rev-vdW-DF2 predicts that hexafluorobutadiene (C4F6) adsorbate on a pristine Al(111) surface (coverage 0.91 per nm², intact) (remark: at best metastable, as a reacted form is lower in r2SCAN+rVV10) has a shortest bond from adsorbate C to surface Al of 2.10 Å.
r²SCAN+rVV10 predicts that the band of the Ta-Cl stretch of Cl bonded to Ta (one mode per cell) at the reacting site after the step O-H* + TaCl5 → O-TaCl4* + HCl on hydroxylated monoclinic HfO2(-111), with 2.3 terminal OH and 2.3 bridging OH per nm² (1.3 nm² cell) (remark: not checked against measurements; the product may have lower forms) has an infrared intensity (per cell, field normal to the surface) of 46 km/mol.
RPBE//rev-vdW-DF2 predicts that the dissociation of adsorbed CO into C and O adatoms on Mo(110) with 10.7 preadsorbed F atoms per nm² (1.12 nm² cell) (remark: the layer has a lower arrangement that the search missed) has a reverse activation barrier from the separately adsorbed products of 2.93 eV and an energy of the transition state less that on the clean surface, both relative to the gas of 0.94 eV.
r²SCAN+rVV10 gives a t-Hf₀.₅Zr₀.₅O₂ (101) slab in vacuum (P42/nmc, 6 cation layers) (indexed on a 3.6 × 3.6 × 5.2 Å cell, Hf and Zr in alternate planes, bare, doped with 2 Dy for Hf and 1 O vacancy per 45 Å² cell, dopants in the middle layers) (remark: not checked against measurements; the doped film is only metastable; the k-mesh can miss a band edge; 4f levels left out) an ionisation energy (face with the higher vacuum level) of 7.15 eV, an ionisation energy (face with the lower vacuum level) of 6.67 eV, an electron affinity (face with the higher vacuum level) of 3.02 eV, an electron affinity (face with the lower vacuum level) of 2.54 eV and a calculated band gap (counting any surface states) of 4.13 eV.
r²SCAN+rVV10//rev-vdW-DF2 gives adsorbed O₃ on Ir(111) bearing 1.9 preadsorbed 1,1,1,5,5,5-hexafluoroacetylacetonate (hfac) groups per nm² (1.61 nm² cell, hfac: hexafluoroacetylacetonate) (remark: the same calculation in rev-vdW-DF2 missed its lab check on clean surfaces; the layer rearranges into a higher form than its reference, and a lower one may exist; an adsorbed state may be short-lived; it may split as it lands; the clean surface was searched harder than the layer; the clean surface's cell may differ in width) a change in adsorption energy from the clean surface (positive if weaker) of 0.04 eV.
LAK on r²SCAN geometries gives a Zn atom (neighbours O at 1.95, 1.95, 2.00 and 2.10 Å; nearest metal Zn at 2.86 Å; 2.65 Å from the defect) at an O vacancy (charge +2; the missing O was bonded to 2 In and 1 Zn; nearest metals In at 2.4 Å, In at 2.4 Å, Zn at 2.7 Å, Zn at 3.0 Å and Zn at 3.4 Å) in amorphous indium zinc oxide with an atomic In:Zn ratio of 1:3 (remark: such values missed their lab check; a learned potential made the glass) a quadrupole coupling C_Q of ⁶⁷Zn of 19.9 MHz and a field-gradient asymmetry η of 0.81.
r²SCAN+rVV10 predicts that one CO2 molecule in boron-doped amorphous silica (4 B per 15 Si, Si₃₀B₈O₇₂ supercell) (at one cell's lowest site, centred 2.67 Å from the nearest atom of the undisturbed glass, closest contact O to B 2.75 Å) (remark: not checked against measurements; the glass is a bond-switching model; a lower site may be missing) has a solution energy (from the free gas, negative if bound) of -0.49 eV and a zero-point correction to the solution energy of 0.03 eV.
harmonic transition-state theory on r²SCAN+rVV10//rev-vdW-DF2 gives SiH₃Cl* → SiH₂Cl* + H* on CoSi₂(111), Si-terminated, 6.3 CH₂CHCH₂ nm⁻² precoverage (1.12 nm² cell) (remark: the same calculation in rev-vdW-DF2 missed its lab check on clean surfaces' barriers; the surface itself rearranges; the layer rearranges into a higher form than its reference, and a lower one may exist; the barrier may be too high, as the path starts above the reactants' lowest state; the search may have missed a lower arrangement of the layer; a lower path may have been missed; DFT didn't follow the whole path) a log10 of the backward rate constant in s⁻¹ (300 °C, per site at unit coverages) of -0.6.
r²SCAN-D4/SMD//B3LYP-D4 gives the wet-etch step in which aqueous OH⁻ breaks the Ta-O bond of the Ta₂O₅ cluster model TaO(OH)₂-OTaO(OH)₂ (6 further explicit waters, etchant at 1 mol/L, hydrolysis) (remark: this method missed its lab check; the metal has fewer neighbors than in many solids, so may react far more easily than its film; the metal may hold too few waters; ωB97M-V's barriers on metals are below measured ones; forms with a further bridge, which can be much lower, were left out) a Gibbs energy barrier at 25 °C (largest rise from the reactants or any minimum reached first) of 59.0 kJ/mol and a log10 of the Eyring rate per bond in s⁻¹ (25 °C, 1 mol/L of etchant) of 2.5.
HSE predicts that a substitutional manganese impurity at the yttrium site in cubic yttrium sesquioxide [Ia3̄, cubic] (charge -1, spin 5/2, on the Y site with 6 O at a mean 2.28 Å, about S6 symmetry, nucleus: Mn with 6 O at 2.30 Å, part of the defect and with the most spin) (remark: transition-metal guests' couplings missed their lab check; the orbital term is left out, and may be large) has a principal ⁵⁵Mn hyperfine value (smallest in size) of -158 MHz, a principal ⁵⁵Mn hyperfine value (middle in size) of -158 MHz, a principal ⁵⁵Mn hyperfine value (largest in size) of -163 MHz and a core-polarization part of the isotropic ⁵⁵Mn hyperfine coupling of -241 MHz.
HISS + one-dimensional multiphonon theory with HSE06 coupling gives a substitutional bismuth impurity at the zinc site in wurtzite zinc monoxide [P6₃mc, hexagonal] (net spin 1 μB at charge +2 and 0 μB at charge +1) (remark: other routes probably dominate; depends on where the coupling is taken; such values missed their lab check badly, and real capture can be far faster) a direct multiphonon capture cross-section at 300 K (hole capture at charge +1) of 7.3e-20 cm².
r²SCAN+rVV10 predicts that initially bare Si₀.₅Ge₀.₅(100)-p(2×2) with buckled dimers after adsorption of 3.3 H per nm² (1.23 nm² cell) (remark: from a provisional projection; one random arrangement of the alloy) has a mean H-Ge ICOHP (added H bonded to 1 Ge) of -6.06 eV and a mean H-Ge bond order ICOBI (added H bonded to 1 Ge) of 0.93.
r²SCAN predicts that Mg-doped BAs (F-43m, 5.7×10²⁰ cm⁻³, 1.56% of B sites substituted) (periodic array of neutral dopants, at the undoped r2SCAN lattice, no spin-orbit coupling) (remark: not checked against measurements) has a shift on doping of the lowest level into which the valence band edge splits of -0.534 eV, a spectral weight of the lowest level into which the valence band edge splits of 19 %, a shift on doping of the second-lowest level into which the valence band edge splits of 0.177 eV and a spectral weight of the second-lowest level into which the valence band edge splits of 78 %.
PBEsol on r²SCAN geometries gives calcium diffusing by the vacancy mechanism in HfN (hafnium(III) nitride) [Fm3̄m, cubic] (on Hf's site, paired with a vacancy of Hf, rich limits set by the pure elements or spontaneous vacancies, ignoring other compounds) (remark: the same calculation in r2SCAN missed its lab check; diffusion in real samples may be far faster) an activation energy of diffusion with equilibrium vacancies (Hf-rich) of 6.78 eV and an activation energy of diffusion with equilibrium vacancies (N-rich) of 4.89 eV.
PBEsol (partly with r²SCAN force constants) + T-matrix and Boltzmann transport predicts that interstitial Fe in β-Ga2O3 [C2/m] (charge +3, 5 unpaired electrons, no free-carrier scattering, 1e20 defects/cm³, averaged over directions) (remark: the same calculation in r2SCAN missed its lab check on dopants that give free carriers; the defect's scattering is probably a little low; leaves out scattering by the defect's spin or reorientation; rough, as a distortion around the defect is nearly unstable) has a lattice thermal conductivity at 300 K (free paths limited by boundaries to 20 nm) of 4.21 W/(m K), a lattice thermal conductivity at 300 K (free paths limited by boundaries to 100 nm) of 6.00 W/(m K) and a lattice thermal conductivity at 300 K (free paths limited by boundaries to 1000 nm) of 8.68 W/(m K).
r²SCAN on HSE06 geometries predicts that Cd on Ga's site next to Zn on Ga's site in wurtzite GaN [P63mc] (charge -1, spin 1/2, about C1 symmetry, nucleus: N with 2 Ga at 1.91 to 1.92 Å, 1 Zn at 2.01 Å and 1 Cd at 2.22 Å, with the most spin) has a quadrupole coupling eQVzz/h of ¹⁴N of 3.28 MHz and a net spin on the atom (in its Voronoi cell) of 0.488 electrons.